DFT results

formula; space group; case; theory; remark; result; observed
Ti3TaCoAl5(110); #99; 4.0 Å thick layer; r2SCAN+rVV10; -; computed bandgap energy 0.0 eV; -
spinel Mg2VO4; -; Ti-for-Mg substitution (Ti_Mg), substitution level 1/8; PBEsol+DMFT; -; "max. long-lived d moment (PM state) 1.919 μ_B; largest instantaneous d-electron local moment 2.163 μ_B"; -
SrMgGa4; -; (10-10) film, thickness t ≈ 12 Å (ordered-cell indices); MS-PBEl; doubtful; density of states N(E) averaged over approximately EF ± 0.2 eV 0.380 states/eV per atom; -
TaWS4; #160; Bi-for-S substitution (Bi_S) (site 4 of 4), substitution level 1/16; DFT (LDA); -; density of states N(E) averaged over approximately EF ± 0.4 eV 0.288 states/eV per atom; -
Mo2CoAl9; #1; neutral Co-on-Al antisite defect (Co_Al) (site 1 of 5), 36-atom supercell; HISS; -; "density of states N(E) averaged over approximately EF ± 0.4 eV 0.204 states/eV per atom; spin polarisation of the electronic states near the Fermi level -5.97 %; net spin magnetization integrated over the cell 11.3 μ_B; highest spin magnetic moment among all atomic sites 2.043 μ_B"; -
BaMgPt2Al(100); #119; 4.3 Å thick layer; MVS; -; vacuum work function 2.5 eV; -
Nb2CoAl3(10-10); #194; 4.4 Å thick layer; DFT-PBEsol; -; vacuum work function 4.0 eV; -
TaW3Mo2; #123; -; optB88-vdW; -; density of states N(E) averaged over approximately EF ± 0.4 eV 0.475 states/eV per atom; -
Y6AuAg5; #10; -; HSE12; -; density of states N(E) averaged over approximately EF ± 0.4 eV 0.505 states/eV per atom; -
Pd8Zn3P2; #65; -; PET-OMAD-S (machine-learned potential); "doubtful: it relaxed to a cell whose proportions differ from the given one's by over 8%; without LO-TO splitting"; highest Γ-point phonon frequency 325 cm^-1; -
AgAlTe2; I-42d; Lu substituting for Ag, 1 in 10; DFT-r2SCAN; doubtful; "net spin magnetization integrated over the cell 1.749 μ_B; highest spin magnetic moment among all atomic sites 0.401 μ_B"; -
TaW5Mo3; #2; -; r2SCAN+SOC; -; density of states N(E) averaged over approximately EF ± 0.4 eV 0.404 states/eV per atom; -
Sn6GeSi5; Pm; neutral Si-on-Sn antisite (site 5 of 6), 24-atom cell; optB88-vdW; -; density of states N(E) averaged over approximately EF ± 0.4 eV 0.062 states/eV per atom; -
Hf4Zr3N8; C2/m; neutral Zr vacancy (site 1 of 2), 30-atom cell; DFT-r2SCAN; -; "average outward displacement of the defect's nearest neighbors 0.093 angstrom; maximum host-atom displacement Δr_max 0.128 angstrom"; -
SrSeO4; #88; -; MACE-MPA-0 (machine-learned potential); -; enthalpy of formation -1.8 eV per atom; SrSeO4 (P21/c): formation enthalpy -1143 kJ/mol (298 K)
γ′-TiCo3; -; -; OFR2; -; "density of states N(E) averaged over approximately EF ± 0.4 eV 1.010 states/eV per atom; spin polarisation of the electronic states near the Fermi level -64.31 %; highest spin magnetic moment among all atomic sites 1.105 μ_B"; -
TlAgMnSnBr6; R3; -; PET-OMat-S (machine-learned potential); -; "Voigt–Reuss–Hill shear modulus 5.83 GPa; Young's modulus (Voigt–Reuss–Hill average) 16.16 GPa; highest Γ-point phonon frequency of the simulation cell 149.4 cm^-1; Tl2MnSnBr6–Ag2MnSnBr6 mixing energy (R-3 endmembers as reference) 18.78 meV atom⁻¹; ν (Hill average) 0.387; aggregate compressional wave velocity VP 2.514 km s⁻¹"; -
AgIn6Bi; #123; -; GAM; -; atomic volume 27 Å3/atom; -
Au4Sn3; #220; Bi-for-Sn substitution (Bi_Sn), substitution level 1/12; PBEsol+D3(BJ); -; density of states N(E) averaged over approximately EF ± 0.4 eV 0.369 states/eV per atom; -
A15 Mo3Ge; -; In-for-Ge substitution (In_Ge), substitution level 1/8; rev-vdW-DF2; doubtful: the average over energy may be far from the value at the Fermi level itself, and can even change the other way; density of states N(E) averaged over approximately EF ± 0.4 eV 0.521 states/eV per atom; -
HfSn3S7Te; #156; In-for-Hf substitution (In_Hf), substitution level 1/4; DFT-r2SCAN; doubtful: it includes the strain energy of another functional's geometry; ΔE_sub 4.5 eV; -
FePbO3; #148; sheet, 2-layer-thick film; DFT (LDA); doubtful; vacuum work function 3.7 eV; -
TiNiSnS3; #11; -; r2SCAN+rVV10; -; enthalpy of formation -1.0 eV per atom; -
Ru4Pt3(110); #139; 7.6 Å thick layer; DFT-HSE06; doubtful: it includes the strain energy of another functional's geometry; surface energy 2.9 J/m²; -
CoPbO6At; #149; -; DFT-r2SCAN; -; computed lowest direct band-gap energy E_dir 0.852 eV; -
Ti2TaAlC2; #164; Cd-for-Al substitution (Cd_Al), with 12.5% cadmium; DFT-r2SCAN; -; density of states N(E) averaged over approximately EF ± 0.4 eV 0.332 states/eV per atom; -
MgNi2Te3; P6322; -; DFT-PBEsol; -; "transverse elastic wave velocity in the polycrystal 1.798 km s⁻¹; θD^el 221.8 K"; -
YAl3O6; -; (100) film, thickness t ≈ 10 Å (ordered-cell indices), In substitution at the outermost Al sites; DFT-PBEsol; doubtful: the cells may differ in a second way, such as a distortion that only some of them made, so their differences needn't come from the stated change; "mean NN distance 1.884 angstrom; thickness excluding van der Waals radii 8.718 angstrom"; -
SrRhF6; R-3m; (11-20) surface, 3.6 Å film; DFT-HSE06; -; E_vac − E_VBM 8.9 eV; -
GaB5P6; #156; -; MACE-MPA-0 (machine-learned potential); -; enthalpy of formation -0.3 eV per atom; -
Mg2CdZnSe4; #121; -; DFT-PBEsol; -; θD^el 226.6 K; -
Sr4Cr3O10; #139; N-for-O substitution (N_O) (site 2 of 4), with 10% nitrogen; r2SCAN+rVV10; not the ground state; "density of states N(E) averaged over approximately EF ± 0.4 eV 0.314 states/eV per atom; spin polarisation of the electronic states near the Fermi level 99.89 %; net spin magnetization integrated over the cell 5 μ_B; highest spin magnetic moment among all atomic sites 1.963 μ_B"; -